Calculated properties

PtB in I4/mmm, (001) surface, ending in B over 2 Pt | DFT-r2SCAN | specific surface energy: 1.69 J/m^2
LiSrBi(101) in Pnma, No. 62, Bi-terminated, with 2 Sr beneath | r2SCAN+rVV10 | specific surface energy: 0.73 J/m^2
L10 PdZn(100) in P4/mmm, No. 123, terminated by a half-occupied layer of Pd, with Zn beneath | DFT-r2SCAN | specific surface energy: 1.71 J/m^2
Mo<sub>2</sub>N(10-10) in P6<sub>3</sub>/mmc, No. 194, Mo<sub>2</sub>N-terminated, with Mo<sub>2</sub>N beneath | DFT-r2SCAN | specific surface energy: 2.87 J/m^2
La<sub>3</sub>Cu(021) in Cmcm, No. 63, La-terminated, with LaCu beneath | DFT-r2SCAN | specific surface energy: 0.87 J/m^2
LaAgIn2 in Cmcm, (110) surface, ending in La over Ag | DFT-r2SCAN | specific surface energy: 0.92 J/m^2
Sc4SbTe4 in C2/m, (001) surface, ending in Te over Sc, Te and Sc | r2SCAN+rVV10 | specific surface energy: 0.49 J/m^2
Ca<sub>8</sub>Ga<sub>2</sub>Al(010) in C2/m, No. 12, Ca<sub>8</sub>Ga<sub>2</sub>Al-terminated, with Ca<sub>8</sub>Ga<sub>2</sub>Al beneath | DFT-r2SCAN | specific surface energy: 0.68 J/m^2
Sm<sub>3</sub>Os(010) in Pnma, No. 62, Sm-terminated, with SmOs beneath | DFT-r2SCAN | specific surface energy: 0.92 J/m^2
Zr<sub>5</sub>Pt<sub>3</sub>(10-11) in P6<sub>3</sub>/mcm, No. 193, terminated by a half-occupied layer of ZrPt, with Zr beneath | DFT-r2SCAN | specific surface energy: 1.83 J/m^2
dhcp La(10-10) in P6<sub>3</sub>/mmc, No. 194, La-terminated, with 2 La beneath | DFT-r2SCAN | specific surface energy: 0.78 J/m^2
half-Heusler LiZnN(110), LiZnN-terminated, with LiZnN beneath | DFT-r2SCAN | specific surface energy: 1.21 J/m^2
Pr<sub>2</sub>O<sub>2</sub>Se(10-10) in P-3m1, No. 164, terminated by a half-occupied layer of Se, with PrO beneath | DFT-r2SCAN | specific surface energy: 1.06 J/m^2
Co<sub>3</sub>Al<sub>2</sub>B<sub>2</sub>(110) in Cmmm, No. 65, Al-terminated, with B beneath | DFT-r2SCAN | specific surface energy: 2.73 J/m^2
KLiYF5 in P21/c, (100) surface, ending in KF over F | DFT-r2SCAN | specific surface energy: 0.45 J/m^2
Fe<sub>2</sub>(SeO<sub>4</sub>)<sub>3</sub>(10-1) in P2<sub>1</sub>/c, No. 14, terminated by 3 O, with O, Se and O beneath | r2SCAN+U | specific surface energy: 0.56 J/m^2
Zn<sub>2</sub>Ge<sub>2</sub>AsP<sub>3</sub>(100) in C2, No. 5, terminated by a half-occupied layer of P, with ZnGe beneath | DFT-r2SCAN | specific surface energy: 0.98 J/m^2
Ca2MnNbO6 in P21/c, (10-1) surface, ending in 2 O over O | DFT-r2SCAN | specific surface energy: 1.09 J/m^2
wurtzite ZnO(10-10) in P6<sub>3</sub>mc, No. 186, ZnO-terminated, with ZnO beneath | DFT-r2SCAN | specific surface energy: 1.11 J/m^2
AlTi<sub>2</sub>O<sub>5</sub>(001) in Cmcm, No. 63, terminated by a half-occupied layer of AlO, with O beneath | DFT-r2SCAN | specific surface energy: 1.30 J/m^2
K<sub>6</sub>Co<sub>2</sub>O<sub>7</sub>(10-2) in P2<sub>1</sub>/c, No. 14, O-terminated, with K beneath | r2SCAN+U | specific surface energy: 0.35 J/m^2
SrCu<sub>2</sub>Ge<sub>2</sub>(103) in I4/mmm, No. 139, Cu-terminated, with Ge beneath | DFT-r2SCAN | specific surface energy: 0.86 J/m^2
calcite-type AlBO<sub>3</sub>(10-14) in R-3c, No. 167, O-terminated, with AlBO beneath | DFT-r2SCAN | specific surface energy: 1.07 J/m^2
Sc4RhPt2Zn in R-3m, (0001) surface, ending in half a plane of Zn over Sc | DFT-r2SCAN | specific surface energy: 1.37 J/m^2
monoclinic ZnMoO<sub>4</sub>(010), terminated by 2 O, with Zn beneath | DFT-r2SCAN | specific surface energy: 0.40 J/m^2
BiInS<sub>3</sub>(103) in Pnma, No. 62, S-terminated, with 3 S beneath | r2SCAN+rVV10 | specific surface energy: 0.44 J/m^2
triclinic NbS<sub>3</sub>(100), S-terminated, with S and Nb beneath | r2SCAN+rVV10 | specific surface energy: 0.47 J/m^2
La<sub>6</sub>SbP<sub>2</sub>Te<sub>3</sub>(20-1) in C2/m, No. 12, terminated by a half-occupied layer of Te, with 3 La beneath | r2SCAN+rVV10 | specific surface energy: 1.11 J/m^2
monoclinic AlNbO4 in C2/m, (001) surface, ending in 2 O over Al | DFT-r2SCAN | specific surface energy: 0.89 J/m^2
UAs<sub>2</sub>(100) in P4/nmm, No. 129, UAs<sub>2</sub>-terminated, with UAs<sub>2</sub> beneath | DFT-r2SCAN | specific surface energy: 1.32 J/m^2
Mg2PtSi in P63/mmc, (10-10) surface, ending in half a plane of Si over Mg2Pt | DFT-r2SCAN | specific surface energy: 1.15 J/m^2
Sr<sub>2</sub>Ag(AsO<sub>4</sub>)<sub>2</sub>(001) in C2/m, No. 12, O-terminated, with O and Sr beneath | DFT-r2SCAN | specific surface energy: 0.40 J/m^2